DFT results

* Cu2SiSe3 (space group Cc, No. 9): r2SCAN D_calc 5.25 g/cc, formation energy ΔEcp relative to the most competing phases 19 meV atom⁻¹, cohesion energy 3.69 eV atom⁻¹; vs experiment: density 5.15 g/cm³ (β, monoclinic)